Simulation summary

| compound | symmetry | system | theory | remark | highest Γ-point phonon frequency [cm⁻¹] |
|---|---|---|---|---|---|
| ordered Mg0.5Zn0.5I | P6_3/mmc | - | PET-OMAD-S (machine-learned potential) | without LO-TO splitting | 283 |
| In7P2As3Sb2 | R3m | -2.25% uniaxial strain along [1-100] | PET-OMat-S (machine-learned potential) | without LO-TO splitting | 294 |
| HfScIn | P4/nmm | - | PBEsol | without LO-TO splitting | 207 |
| RbBrF2 | P6_3/mmc | +2% biaxial strain in the (0001) plane | PBEsol | without LO-TO splitting | 506 |
| ordered In0.25Ga0.75As0.25Sb0.75 | R3m | -3% biaxial strain in the (0001) plane | PBEsol | without LO-TO splitting | 249 |
| PtAu5 | Cmmm | - | HSE06 | without LO-TO splitting | 152 |
| ordered Sc0.4Ga0.6N | Imm2 | - | PET-OMat-S (machine-learned potential) | without LO-TO splitting | 653 |
| Zr2Al | P6_3/mmc | on the lattice of Ti2Al | PET-MAD-S 1.6 (machine-learned potential) | without LO-TO splitting | 412 |